Calculated properties

formula  space group  system  theory  result
ZrCu  Pm-3m, #221  +0.75% biaxial strain in the (001) plane  TPSS  DOS near EF (about ±0.2 eV) 1.369 states/eV per atom; mean magnitude of the group velocity on the Fermi surface 2.983 10⁵ m/s
ordered Cd0.25Hg0.25Zn0.5Te  R3m, #160  +2.25% biaxial strain in the (0001) plane  PET-OMAD-S (machine-learned potential)  E_strain 7.391 meV per atom; mean in-plane normal stress in the tension-positive convention 1.657 GPa
Ge8Si7C  Cm, #8  -2.4% uniaxial strain along [001], other dimensions held  PBE+D3  computed energy gap 0.0 eV
MnFeAuAl  F-43m, #216  on the lattice of MnFeNiAl  PBEsol  incompressibility 361 GPa